DFT results

- La5Bi (Cmmm): r²SCAN cell volume per atom 34.7 Å^3/atom
- Au4SnSb (F-43m): r²SCAN cell volume per atom 20.9 Å^3/atom
- ordered Sr2PBr0.5Cl0.5 (P2/m): r2SCAN+rVV10 cell volume per atom 30.5 Å^3/atom
- Sc4RuPt3 (P4/mmm): r²SCAN cell volume per atom 17.3 Å^3/atom
- Y4Ir4Ga (C2/m): r²SCAN cell volume per atom 20.9 Å^3/atom
- Ca3NiCu3 (C2/m): r²SCAN cell volume per atom 21.1 Å^3/atom
- CuZnPdO4 (Imma): r2SCAN+U cell volume per atom 10.9 Å^3/atom
- C12H13CsO9 (P-1): r2SCAN+rVV10 cell volume per atom 9.4 Å^3/atom
- Ce7IrBr12 (R-3): r2SCAN+U cell volume per atom 37.3 Å^3/atom
- Y6Au2S (P2_1/c): r²SCAN cell volume per atom 27.2 Å^3/atom
- Y5S6 (C2/m): r²SCAN cell volume per atom 22.9 Å^3/atom
- Sc7Au2S2 (Imm2): r²SCAN cell volume per atom 20.2 Å^3/atom
- V4Mo2Al3C3 (C2/c): r²SCAN cell volume per atom 12.3 Å^3/atom
- Ca2Pd3GaAl4 (P-4m2): r²SCAN cell volume per atom 19.1 Å^3/atom
- ordered Zr0.5Ti2.5N2 (C2/m): r²SCAN cell volume per atom 11.9 Å^3/atom
- Ba2TaAs3 (Cmcm): r2SCAN+rVV10 cell volume per atom 28.2 Å^3/atom